Computed values

alpha-Al₂O₃, Tc substituting for Al (Tc_Al), q = +1, S = 3/2, approximately C3 symmetry
functional: DD-PBE0 on HSE06 geometries
combined contribution of all aluminum atoms to the net spin magnetisation: 0.04 electrons
combined contribution of all oxygen atoms to the net spin magnetisation: 0.54 electrons
combined contribution of all technetium atoms to the net spin magnetisation: 2.41 electrons